## orthorhombic LuPd$_2$Si in Pnma, (100) facet, 10.7 Å film
r²SCAN results
work function: 4.51 eV

## rhombohedral AgSb$_2$Te$_4$ in R$\bar{3}$m, 2D sheet, 1 layer
TM results
density of states within about 0.2 eV of the Fermi level: 0.449 states/eV per atom

## PdZrAs2 in P4/nmm, (101) surface, 14.2 Å film
HSE results
density of states within about 0.2 eV of the Fermi level: 0.372 states/eV per atom

## orthorhombic VCl$_2$I in Cmcm
DFT-LDA results
density of states within about 0.4 eV of the Fermi level: 0.701 states/eV per atom
spin polarisation near the Fermi level: 74.84 %
largest spin moment on one atom: 1.471 μB

## Ti$_2$Co, slab model of the (001) surface, about 10 Å thick ({100} on the underlying cubic axes), with Nb for the outermost Ti
MS-PBEl results
remark: doubtful
work function: 4.22 eV

## trigonal ordered Si$_{0.5}$Ge$_{0.25}$Sn$_{0.25}$ in P3m1, point defect Mg$_\text{Sn}$ (next to 3 Ge and 1 Si), 1 in 12
r²SCAN results
remark: doubtful
substitution energy: 0.49 eV

## trigonal ordered Ta$_{0.5}$Nb$_{0.5}$WSe$_4$ in P3m1, neutral point defect V$_\text{Se}$ (site 2 of 8), 36-atom cell
rVV10 results
density of states within about 0.4 eV of the Fermi level: 0.432 states/eV per atom

## rhombohedral LaOH in R$\bar{3}$m, neutral point defect Li$_\text{i}$, 24-atom cell, from the pure elements
r²SCAN results
formation energy: 0.92 eV

## orthorhombic FeCo$_2$Al$_8$ in Immm
MACE-MPA-0 (machine-learned potential) results
remark: not the ground state
shear modulus (Hill average): 63.72 GPa
Young's modulus (Hill average): 163.7 GPa
Poisson's ratio (Hill average): 0.285
longitudinal speed of sound in a polycrystal: 6.935 km/s
transverse speed of sound in a polycrystal: 3.804 km/s
elastic Debye temperature: 532.2 K

## monoclinic ordered LaAl$_{0.5}$In$_{0.5}$Se$_2$ in Pm
HSE results
calculated band gap: 0.51 eV

## Fe8N, (101) film, about 8 Å thick, with Al for the outermost Fe
optPBE-vdW results
work function: 4.77 eV

## fergusonite YNbO$_4$, point defect In$_\text{Nb}$, 1 in 4
optPBE-vdW results
substitution energy: 8.68 eV

## triclinic In$_2$SnBr$_2$I$_2$ in P$\bar{1}$, neutral point defect Sn$_\text{In}$, 35-atom cell
DFT-LDA results
calculated widest gap near the Fermi level: 1.130 eV
calculated gap between filled and empty levels: 0.000 eV

## cubic Pt in Fm$\bar{3}$m, point defect Sn$_\text{Pt}$, 1 in 27
r2SCAN+rVV10 results
density of states within about 0.4 eV of the Fermi level: 1.265 states/eV per atom

## Y6GaTe5 in C2/m, neutral Y vacancy (site 2 of 2), 36-atom cell, from the pure elements
GGA-PBEsol results
formation energy: 1.86 eV

## Sc2Te3 in R-3c, (0001) surface, 9.9 Å film
GGA-PBEsol results
electron affinity: 4.77 eV

## tetragonal CuZn$_2$Al in I4/mmm
DFT-LDA results
density of states within about 0.2 eV of the Fermi level: 0.318 states/eV per atom
mean Fermi velocity: 11.40 10⁵ m/s

## CuGaTi2O6 in R3, Mn substituting for Cu, 1 in 4
HSEsol results
calculated widest gap near the Fermi level: 1.708 eV
calculated gap between filled and empty levels: 0.000 eV
net spin moment of the cell: 4 μB
largest spin moment on one atom: 4.521 μB

## SrAuBi in P-6m2, (11-20) surface, 11.9 Å film
r²SCAN results
work function: 3.39 eV

## hexagonal CdBr$_2$ in P6$_3$mc, 2D sheet, 2 layers
HSE06+D3 results
ionization potential: 8.09 eV

## Ra2FeTaO6 in Fm-3m, neutral Ra vacancy, 40-atom cell
HSE results
remark: not the ground state
calculated widest gap near the Fermi level: 2.583 eV
calculated gap between filled and empty levels: 0.000 eV
net spin moment of the cell: 18 μB
largest spin moment on one atom: 4.041 μB

## orthorhombic GdLa$_3$O in Cmmm, point defect Y$_\text{Gd}$, 1 in 6
PET-OMat-S (machine-learned potential) results
substitution energy: -0.08 eV

## NaLiV2S4 in P-3m1
HSE results
lattice constant a: 3.235 Å
lattice constant c: 13.28 Å
density: 3.588 g/cm³
mean distance to the nearest neighbour: 2.432 Å
mean distance from S to its 3 nearest neighbours: 2.359 Å

## tetragonal Ba$_4$SbTe$_2$Br in I4/mmm
MACE-MPA-0 (machine-learned potential) results
elastic constant C44: 10.21 GPa
Poisson's ratio (Hill average): 0.245
longitudinal speed of sound in a polycrystal: 3.110 km/s
transverse speed of sound in a polycrystal: 1.808 km/s
elastic Debye temperature: 169.4 K